r²SCAN run on CaSc2Te4 (C2/m), temperature: 300 finished: lattice thermal conductivity in its best direction at 300 K by the Boltzmann equation in r2SCAN = 4.52 W/(m K), mean lattice thermal conductivity with one isotope of each element at 300 K by the Boltzmann equation in r2SCAN = 3.34 W/(m K), share of the heat-carrying phonons' scattering that is by four-phonon collisions at 300 K by the Boltzmann equation in r2SCAN = 6.3 %, free path beyond which half of the heat is carried at 300 K by the Boltzmann equation in r2SCAN = 35.9 nm, lattice thermal conductivity along a at 300 K by the Boltzmann equation in r2SCAN = 1.99 W/(m K), lattice thermal conductivity along b at 300 K by the Boltzmann equation in r2SCAN = 4.52 W/(m K)
r2SCAN+rVV10 run on Ge4SeSnTe4 (R3m) finished: lattice thermal conductivity in its best direction at 300 K by the Boltzmann equation in r2SCAN = 2.94 W/(m K)
r²SCAN run on As4Mg2SiSn (I-4) finished: lattice thermal conductivity in its best direction at 300 K by the Boltzmann equation in r2SCAN = 14.31 W/(m K)
r²SCAN run on Cu2GeS2Te2Zn (C2) finished: lattice thermal conductivity in its best direction at 300 K by the Boltzmann equation in r2SCAN = 6.51 W/(m K)
r²SCAN run on barium lanthanum oxide BaLa2O4 (Fd-3m) finished: lattice thermal conductivity in its best direction at 300 K by the Boltzmann equation in r2SCAN = 7.05 W/(m K)
r²SCAN run on cadmium beryllium selenide CdBeSe2 (I-42d), temperature: 300 finished: lattice thermal conductivity in its best direction at 300 K by the Boltzmann equation in r2SCAN = 7.67 W/(m K), mean lattice thermal conductivity with one isotope of each element at 300 K by the Boltzmann equation in r2SCAN = 7.41 W/(m K), share of the heat-carrying phonons' scattering that is by four-phonon collisions at 300 K by the Boltzmann equation in r2SCAN = 10.3 %, free path beyond which half of the heat is carried at 300 K by the Boltzmann equation in r2SCAN = 162.5 nm, lattice thermal conductivity along a at 300 K by the Boltzmann equation in r2SCAN = 7.67 W/(m K), lattice thermal conductivity along b at 300 K by the Boltzmann equation in r2SCAN = 7.67 W/(m K)
r2SCAN+rVV10 run on InS3Si (R-3), temperature: 300 finished: lattice thermal conductivity in its best direction at 300 K by the Boltzmann equation in r2SCAN = 6.61 W/(m K), mean lattice thermal conductivity with one isotope of each element at 300 K by the Boltzmann equation in r2SCAN = 5.18 W/(m K), share of the heat-carrying phonons' scattering that is by four-phonon collisions at 300 K by the Boltzmann equation in r2SCAN = 6.2 %, free path beyond which half of the heat is carried at 300 K by the Boltzmann equation in r2SCAN = 83.5 nm, lattice thermal conductivity along a at 300 K by the Boltzmann equation in r2SCAN = 6.61 W/(m K), lattice thermal conductivity along b at 300 K by the Boltzmann equation in r2SCAN = 6.61 W/(m K)
r²SCAN run on cadmium zirconium oxide Cd3Zr2O7 (Cmc21) finished: lattice thermal conductivity in its best direction at 300 K by the Boltzmann equation in r2SCAN = 2.28 W/(m K)
r²SCAN run on Si, temperature: 300 finished: lattice thermal conductivity in its best direction at 300 K by the Boltzmann equation in r2SCAN = 162.91 W/(m K), mean lattice thermal conductivity with one isotope of each element at 300 K by the Boltzmann equation in r2SCAN = 172.88 W/(m K), share of the heat-carrying phonons' scattering that is by four-phonon collisions at 300 K by the Boltzmann equation in r2SCAN = 7.2 %, free path beyond which half of the heat is carried at 300 K by the Boltzmann equation in r2SCAN = 466.8 nm, lattice thermal conductivity along a at 300 K by the Boltzmann equation in r2SCAN = 162.91 W/(m K), lattice thermal conductivity along b at 300 K by the Boltzmann equation in r2SCAN = 162.91 W/(m K) [measured: thermal conductivity = 150 W/(m K) (bulk)]
r²SCAN run on wurtzite-stannite Cu2GeS4Zn finished: lattice thermal conductivity in its best direction at 300 K by the Boltzmann equation in r2SCAN = 9.23 W/(m K)
r²SCAN run on CsGaS2-mC16 (C2/c) finished: lattice thermal conductivity in its best direction at 300 K by the Boltzmann equation in r2SCAN = 3.55 W/(m K), rise in the lattice thermal conductivity in r2SCAN at 300 K with one isotope of each element = 3.95 %
r2SCAN+rVV10 run on S3SeZn4 (R3m) finished: lattice thermal conductivity in its best direction at 300 K by the Boltzmann equation in r2SCAN = 19.77 W/(m K)
r²SCAN run on akimotoite (MgO3Si) finished: lattice thermal conductivity in its best direction at 300 K by the Boltzmann equation in r2SCAN = 28.09 W/(m K), rise in the lattice thermal conductivity in r2SCAN at 300 K with one isotope of each element = 2.04 %
r²SCAN run on alpha-SrSiO3 (C2/c) finished: lattice thermal conductivity in its best direction at 300 K by the Boltzmann equation in r2SCAN = 3.71 W/(m K)
r²SCAN run on titanium tin oxide TiSn3O8 (Cmmm) finished: lattice thermal conductivity in its best direction at 300 K by the Boltzmann equation in r2SCAN = 28.08 W/(m K)
r²SCAN run on CuP3Si2 (Cc) finished: lattice thermal conductivity in its best direction at 300 K by the Boltzmann equation in r2SCAN = 26.41 W/(m K)